DFT results

amorphous GeO2, reaction Ge-O + HBr → Ge-Br + H-O of one molecule with one Ge-O bond, at the bond with the lowest transition state found
functional: PBE0-D3(BJ) on r²SCAN+rVV10 geometries
remark: barely checked against measurements; a learned potential made the glass; probably about 0.2 eV too low, to judge by coupled cluster on molecules; the attacked bond doesn't fully break; a higher saddle may lie on the way
activation barrier ΔE‡ referenced to the molecule's most stable precursor state at the bond: 0.21 eV